{"compound": "MgHg7Te8 (magnesium mercury telluride)", "space_group": "I-42m", "system": "on the lattice of MgCd7Te8", "method": "r2SCAN0", "computed band gap [eV]": 0.92}